TiMo intermetallic (Cmmm) / DFT (LDA) / average volume per atom: 15 Å³ per atom
C3NZr4 (R-3m), N_C[0] (site 1 of 2), 32-atom supercell / DFT (PBE) / electronic density of states near the Fermi level (within about 0.4 eV): 0.204 states/eV per atom
niobium dioxide (I41/a) / DFT (PBEsol) / cell length a: 9.600 angstrom / cell length c: 5.990 angstrom
CaZn5 intermetallic (P6/mmm) / PET-MAD-S 1.6 (machine-learned potential) / average volume per atom: 17 Å³ per atom
TaIrCo2 intermetallic (P4/mmm), Ti_Ta, 25% Ti-doped / DFT (PBEsol) / cell length a: 3.700 angstrom / cell length c: 3.656 angstrom / ⟨dNN⟩ (dopant site, 12-fold coordination): 2.593 angstrom / lattice volume change on a per-atom basis: -1.148 %
InAlN2 (R-3m), (11-20) surface, 9.2 Å film / optB88-vdW / E_vac − EF: 4.8 eV
alpha-tantalum hemicarbide, (10-10) facet, 10.7 Å thick film / DFT (PBEsol) / average nearest-neighbor distance ⟨dNN⟩: 2.145 angstrom / film thickness t from the outermost nuclear positions: 9.378 angstrom / shortest nearest-neighbor distance: 2.091 angstrom
pyrite-type iridium ditelluride / vdW-DF-cx / electronic density of states near the Fermi level (within about 0.4 eV): 0.667 states/eV per atom
C3Si7 (Cm), v_Si[0] (site 7 of 7), Si-rich case, periodic cell with 30 atoms / DFT (PBE) / defect formation energy: -1.1 eV
niobium tungsten sulfide (NbWS4) (P-3m1), In_W, 16.7% In-doped / GFN1-xTB (tight binding) (remark: doubtful: it relaxed to a cell whose proportions differ from the given one's by over 8%) / electronic density of states near the Fermi level (within about 0.4 eV): 0.623 states/eV per atom
tetragonal germanium disulfide (I-42d), (110) facet, 7.9 Å thick film / DFT (PBEsol) / surface energy: 0.6 J m⁻²
chalcopyrite copper indium diselenide (I-42d), (110) facet, 6.1 Å thick film / MS2 / conduction band minimum below the vacuum level: 4.5 eV; vs experiment: CuInSe2 (chalcopyrite, I-42d): electron affinity 4.58 eV (300 K)
barium gallium tantalum oxide (Ba2GaTaO6) (P4/mmm) / DFT (PBEsol) / theoretical widest band gap in the vicinity of the Fermi level: 1.198 eV / theoretical ε(lowest unoccupied) − ε(highest occupied): 1.198 eV
hafnium tantalum oxide (HfTa3O8) (I4/mmm) / DFT (PBE) (remark: doubtful) / electronic density of states near the Fermi level (within about 0.4 eV): 0.822 states/eV per atom
tantalum pentoxide (Cmmm), (010) facet, 19.7 Å thick film / HSE06@PBE / theoretical band gap: 2.9 eV; vs experiment: bulk Ta2O5 (phase not stated): band gap 4.0 eV
magnesium metasilicate (C2/m), (100) facet, 15.5 Å thick film / DFT (LDA) / valence band maximum below the vacuum level: 6.8 eV
tin hafnium germanide (SnHfGe2) (R3m), (11-20) facet, 13.0 Å thick film / DFT (PBEsol) (remark: doubtful: the cells may differ in a second way, such as a distortion that only some of them made, so their differences needn't come from the stated change) / electronic density of states near the Fermi level (within about 0.2 eV): 0.456 states/eV per atom
HfTiO4 (P21/m) / GLLB-SC / theoretical direct gap Eg,dir: 5.589 eV
CGa2S (R3m) / GLLB-SC / conduction-band effective mass: 0.15 m₀
Mo2GeSi3 (Amm2), (010) surface, 4.6 Å film / DFT (PBEsol) / E_vac − EF: 4.3 eV
AsGa3Sb2 (Imm2), Sb_i[0], 30-atom supercell / DFT (r2SCAN) / theoretical ε(lowest unoccupied) − ε(highest occupied): 0.000 eV
niobium vanadium phosphide (NbVP2) (Imm2), (010) facet, 9.9 Å thick film / DFT (PBE) / electronic density of states near the Fermi level (within about 0.2 eV): 0.699 states/eV per atom
nickel monosilicide (Pmmn), (100) facet, 10.4 Å thick film / vdW-DF-C09 / electronic density of states near the Fermi level (within about 0.2 eV): 0.353 states/eV per atom
Cs4SnGeI7Cl5 (P1) / DFT (r2SCAN) / conduction-band effective mass: 0.48 m₀